{"compound": "Sr2MgPt3", "space_group": "No. 166", "method": "DFT (PBE)", "ΔE_f [eV/atom]": -0.80}
{"compound": "NaMn3O6", "space_group": "No. 12", "method": "DFT (PBE)", "magnetic moment [μB per atom]": 1.00}